Calculated properties

crystal  system  method  remark  result
a-Ga0.13Si0.14Te0.73  -  r2SCAN+D3  a learned potential made the glass  formation energy -0.055 eV/atom
a-Sb0.37Te0.63  -  r2SCAN+rVV10  a learned potential made the glass  harmonic heat capacity (500 K) 0.197 J/(g K); harmonic heat capacity (600 K) 0.198 J/(g K)
a-Ge0.25Te0.27S0.48  -  r2SCAN+rVV10  a learned potential made the glass; its conductivities tend to be high  Cahill-Pohl minimum thermal conductivity at 300 K 0.27 W/(m K); Cahill-Pohl minimum thermal conductivity at high temperature 0.28 W/(m K); longitudinal speed of sound 2.34 km/s; transverse speed of sound 1.28 km/s
amorphous Zr71Ti14Al9Hf6 oxide  -  r2SCAN+rVV10  a learned potential made the glass  mean Born charge (Al) 3.12 e; mean Born charge (Hf) 5.17 e; mean Born charge (O) -2.55 e; mean Born charge (Ti) 4.88 e; mean Born charge (Zr) 5.22 e
a-Ge0.23Sb0.23Se0.54  -  r2SCAN+rVV10  a learned potential made the glass; this method failed its lab check; its conductivities tend to be low  Allen-Feldman thermal conductivity (100 K) 0.145 W/(m K); Allen-Feldman thermal conductivity (150 K) 0.154 W/(m K); Allen-Feldman thermal conductivity (200 K) 0.157 W/(m K); Allen-Feldman thermal conductivity (250 K) 0.159 W/(m K); Allen-Feldman thermal conductivity (400 K) 0.161 W/(m K); Allen-Feldman thermal conductivity (500 K) 0.161 W/(m K)
a-In0.53Al0.3Ga0.11Si0.06O1.53  -  r2SCAN+rVV10  a learned potential made the glass  harmonic heat capacity (100 K) 0.182 J/(g K); harmonic heat capacity (150 K) 0.274 J/(g K); harmonic heat capacity (200 K) 0.348 J/(g K); harmonic heat capacity (250 K) 0.405 J/(g K); harmonic heat capacity (300 K) 0.448 J/(g K); harmonic heat capacity (400 K) 0.505 J/(g K)
a-La0.61Al0.39O1.5  -  r2SCAN+rVV10  a learned potential made the glass; this method failed its lab check; its conductivities tend to be low  Allen-Feldman thermal conductivity (600 K) 0.854 W/(m K)
a-Ta0.76Bi0.24O2.26  -  r2SCAN+rVV10  a learned potential made the glass  Cahill-Pohl minimum thermal conductivity at 300 K 0.65 W/(m K); Cahill-Pohl minimum thermal conductivity at high temperature 0.69 W/(m K); longitudinal speed of sound 3.49 km/s; transverse speed of sound 1.96 km/s
amorphous aluminum silicon oxynitride (Si/(Al+Si) = 0.23, N/(N+O) = 0.5)  -  r2SCAN+rVV10  a learned potential made the glass; this method failed its lab check; its conductivities tend to be low  Allen-Feldman thermal conductivity at 300 K 1.46 W/(m K); thermal diffusivity at 300 K 0.619 mm²/s
a-Fe0.29Co0.28B0.26P0.17  -  r2SCAN meta-GGA  a learned potential made the glass  density 6.88 g/cm³
a-La0.53Ti0.33Si0.14O1.73  -  r2SCAN+rVV10  a learned potential made the glass; this method failed its lab check; its conductivities tend to be low  Allen-Feldman thermal conductivity (600 K) 0.839 W/(m K)
a-Si-N-O (40 at.% N and 20 at.% O, balance Si)  arsenic at the oxygen position, mean over sites  HSE06 hybrid DFT  this method missed its lab check in oxides; a learned potential made the glass  vertical level above valence band (charge -1 to 0) 1.15 eV; vertical level below conduction band (charge -1 to 0) 3.53 eV